Calculated properties

DFT (PBEsol) run on TiHf (Cm), (010) facet, thickness t = 6.1 Å finished: N(E) within ~0.2 eV of EF = 1.259 states/eV per atom
r²SCAN+rVV10 run on VTiP2Te6 (C2) finished: N(E) within ~0.2 eV of EF = 0.310 states/eV per atom, electron spin polarization in an energy window around EF = -2.63 %, largest single-site spin moment (m_max) = 2.194 μ_B
DFT (PBEsol) run on SrN2 (strontium diazenide) (I4/mmm), (110) facet, thickness t = 13.6 Å finished: N(E) within ~0.2 eV of EF = 0.557 states/eV per atom
WC run on InBi, (100) film, about 12 Å thick, with Sb for the outermost Bi (remark: doubtful) finished: N(E) within ~0.2 eV of EF = 0.474 states/eV per atom
DFT (PBEsol) run on β-PbLi, (110) facet, thickness t = 22.7 Å (remark: doubtful) finished: N(E) within ~0.2 eV of EF = 0.354 states/eV per atom
revPBE run on C11b PdTi2, (100) facet, thickness t = 7.7 Å finished: N(E) within ~0.2 eV of EF = 1.256 states/eV per atom
DFT (PBE) run on SnGeSi (Ima2) finished: N(E) within ~0.2 eV of EF = 0.087 states/eV per atom
optB88-vdW run on PdPtGeSi (Pmn2_1), (100) facet, thickness t = 7.1 Å finished: N(E) within ~0.2 eV of EF = 0.395 states/eV per atom
DFT-LDA run on Sn8AuNi (C222), (010) facet, thickness t = 17.1 Å finished: N(E) within ~0.2 eV of EF = 0.442 states/eV per atom
DFT (PBEsol) run on Co2ZrSi2 (I4/mmm), (100) surface, 5.6 Å film finished: N(E) within ~0.2 eV of EF = 1.071 states/eV per atom
r2SCAN meta-GGA run on PtZrGe2 (Pmn2_1), (100) facet, thickness t = 8.1 Å finished: N(E) within ~0.2 eV of EF = 0.459 states/eV per atom
vdW-DF-cx run on TiGeSi (Fdd2), (010) surface, 8.6 Å film finished: N(E) within ~0.2 eV of EF = 0.895 states/eV per atom
DFT (PBEsol) run on Ni2GeSi (Pmm2) finished: N(E) within ~0.2 eV of EF = 0.323 states/eV per atom, Fermi-surface average of vF = 5.717 10⁵ m/s
rev-vdW-DF2 run on FeB-type titanium monosilicide (Pnma), (001) facet, thickness t = 5.0 Å finished: N(E) within ~0.2 eV of EF = 1.239 states/eV per atom
DFT (PBEsol) run on Al2CuSiN4 (P-6m2), (11-20) facet, thickness t = 7.9 Å finished: N(E) within ~0.2 eV of EF = 0.182 states/eV per atom
DFT (PBE) run on L10 CuNi (P4/mmm), (110) facet, thickness t = 8.7 Å (remark: doubtful) finished: N(E) within ~0.2 eV of EF = 1.443 states/eV per atom
DFT (PBE) run on NbTiHfN3 (I4mm) finished: N(E) within ~0.2 eV of EF = 0.356 states/eV per atom
DFT (PBE) run on MnP (manganese phosphide), slab cut parallel to the (001) plane, around 9 angstroms thick, outermost phosphorus swapped out for antimony finished: N(E) within ~0.2 eV of EF = 0.678 states/eV per atom, electron spin polarization in an energy window around EF = -28.17 %, largest single-site spin moment (m_max) = 2.569 μ_B
DFT-LDA run on LiIrGa2 (Fm-3m) finished: N(E) within ~0.2 eV of EF = 0.390 states/eV per atom, Fermi-surface average of vF = 8.128 10⁵ m/s
DFT (PBEsol) run on Fe2WHf (P4/mmm), (110) facet, thickness t = 8.5 Å (remark: doubtful) finished: N(E) within ~0.2 eV of EF = 0.795 states/eV per atom, electron spin polarization in an energy window around EF = 29.36 %, largest single-site spin moment (m_max) = 1.066 μ_B
DFT-LDA run on rock-salt VC (Fm-3m) finished: N(E) within ~0.2 eV of EF = 0.544 states/eV per atom, Fermi-surface average of vF = 4.793 10⁵ m/s
DFT-LDA run on WTi (Cmmm), (100) facet, thickness t = 9.4 Å finished: N(E) within ~0.2 eV of EF = 1.363 states/eV per atom
WC run on MoGeSi (Cmcm), (001) facet, thickness t = 11.6 Å finished: N(E) within ~0.2 eV of EF = 0.571 states/eV per atom
DFT-LDA run on Fe (iron), slab cut parallel to the (001) plane, around 8 angstroms thick, outermost iron swapped out for nickel (remark: doubtful: the cells may be in different spin or electronic states, so their differences needn't come from the stated change) finished: N(E) within ~0.2 eV of EF = 1.428 states/eV per atom